Compound, Symmetry, System, Method, Remark, Highest optical phonon frequency at Γ [cm^-1]
Ge₂IrRu, Pmc2₁, -, DFT-PBEsol, without LO-TO splitting, 283
AgSe₂Zr, P-3m1, -, DFT-PBEsol, without LO-TO splitting, 229
Hg2Mg2S3Se, Pmm2, on the lattice of Cd2Mg2S3Se, PET-MAD-S 1.6 (machine-learned potential), without LO-TO splitting, 367
GeTaTi, Fmmm, -, DFT-PBEsol, without LO-TO splitting, 334
Al₂Cu₂S₃Se, C2, +2% uniaxial strain along [010], DFT-HSE06, without LO-TO splitting, 435
Mn4Pt3Ni, P4/mmm, -, DFT-PBEsol, without LO-TO splitting, 267
AuCuGa₂O₄, P-6m2, at 16 GPa, DFT-r2SCAN, without LO-TO splitting, 819
In₂La₅N₂Y, I4/mmm, -, DFT-PBEsol, without LO-TO splitting, 374
AlCuPtTi, F-43m, -, DFT-HSE06, without LO-TO splitting, 290
Y3Ru2Ga, P4/mmm, -, DFT-PBEsol, without LO-TO splitting, 217
Al₃CuNi₂, P-3m1, -, DFT-HSE06, without LO-TO splitting, 337
ordered YSb₀.₂P₀.₈, Immm, +2.25% shear strain between [010] and [001], DFT-r2SCAN, without LO-TO splitting, 307
ordered ScSb₀.₂As₀.₈, Immm, -, DFT-r2SCAN, without LO-TO splitting, 289
AuGaSe2, I-42d, on the lattice of AgGaSe2, DFT-PBEsol, without LO-TO splitting, 230
CuNi₃Rh₂, Cmmm, -, DFT-r2SCAN, without LO-TO splitting, 293
WSTe, P-3m1, -, rVV10, without LO-TO splitting, 338